First-principles data

La4AsTe3 in R-3m, (10-10) surface, 5.1 Å film by HSE06 → calculated E<sub>g</sub> 0.00 eV
Mg<sub>2</sub>Co<sub>2</sub>Si in P4/mbm by r²SCAN → density of states within about 0.4 eV of the Fermi energy 0.551 states/eV per atom
Rb<sub>2</sub>CoF<sub>4</sub> in I4/mmm, (001) slab, 20.5 Å film by r²SCAN → average nearest-neighbor distance 2.265 angstrom, film thickness (nucleus to nucleus) 17.70 angstrom, minimum distance between any two atoms 1.996 angstrom
VIrRh<sub>2</sub> in P4/mmm, Vac<sub>V</sub><sup>0</sup>, 32-atom cell, from the pure elements by PBEsol → formation energy E<sub>f</sub> 3.62 eV
Pd<sub>2</sub>TeSe<sub>6</sub> in P-31m by LDA → density of states within about 0.2 eV of the Fermi energy 0.455 states/eV per atom
ZrNi<sub>2</sub>Ge<sub>3</sub> in I4/mmm by PBEsol → bulk modulus B<sub>0</sub> 147 GPa
Pa<sub>3</sub>As<sub>4</sub> in I-43d, Sn<sub>As</sub>, 1 in 16 by PET-OMat-S (machine-learned potential) → substitution energy 1.75 eV
Ti<sub>4</sub>Rh<sub>3</sub> in R-3, C<sub>i</sub><sup>0</sup>, 28-atom cell by HSE06 → density of states within about 0.4 eV of the Fermi energy 0.647 states/eV per atom